Simulation summary

The reaction B-C + HBr → B-Br + H-C of one molecule with one B-C bond in a-SiBCN containing 8 at.% H (Si28B24N54C8H10 cell) (one representative bond, d(B–C) = 1.57 Å, attacked B bound to 2 N + 1 C, leaving C to 2 B + 2 Si, angles to the bond at C = 108°, 113°, 114°) was studied in r2SCAN on r2SCAN+rVV10 geometries (remark: barely checked against measurements; the glass is a bond-switching model; other bonds change too; this glass's gap and easiest reactions may be those of defects; probably about 0.2 eV too low, to judge by coupled cluster on molecules), where its energy of the activated complex relative to the free gas and the bare glass equals 4.02 eV and its reaction barrier measured from the molecule's most stable state beside the bond equals 1.40 eV.